With r2SCAN+D3(BJ), we obtain for monoclinic CCl₃F₃Sn (C2/m) a ρ of 2.591 g/cc, a ⟨dNN⟩ of 1.811 Å, a lattice parameter along the a axis of 12.53 Å, a b-axis lattice constant of 9.082 Å, a lattice parameter c of 6.628 Å and a β (conventional cell) of 91.63 degrees.
With SevenNet-0 (machine-learned potential), we obtain for monoclinic InBiS₂ (C2/m) a volume of 27.3 Å³/atom.
With r2SCAN+D4, we obtain for XeF2 (Fm-3m) (remark: doubtful: a missing or small moment may come from starting with too little spin, or none) a DOS within ~0.2 eV of EF of 2.133 states/eV per atom, a ⟨vF⟩ of 1.648 10⁵ m/s and a total-energy difference E − E_I4/mmm of 891.1 meV atom⁻¹.
Calculations on orthorhombic YMnFeSi₂ (F222) (at 12 GPa) with GGA-PBEsol yield a DOS within ~0.4 eV of EF of 0.735 states/eV per atom, a spin polarization around the Fermi energy of -32.75 % and a largest local spin magnetic moment μ_spin of 1.664 Bohr magnetons.
Calculations on orthorhombic TaP (Cmcm) (+1% biaxial strain in the (001) plane) with r²SCAN yield a power reflection coefficient at 589 nm of 49.65 %, a refractive index at 589 nm of 3.337, a k (589 nm) of 2.775, a refractive index at 193 nm of 2.182 and a k (193 nm) of 2.496.
With GGA-PBEsol, we obtain for monoclinic Mg₂Cd₃ZnO₆ (P2/m) (-1% uniaxial strain along [010]) a volume of 11.8 Å³/atom.
With GGA-PBEsol, we obtain for trigonal In₂AlN₃ (P3m1) (+1.5% uniaxial strain along [0001]) (remark: doubtful: the gap is so narrow that the bands may be inverted) a mh* (harmonic average over directions) of 0.172 m_e.
With r²SCAN, we obtain for orthorhombic BaCaCd₄As₄ (Cmmm) a volume of 25.5 Å³/atom.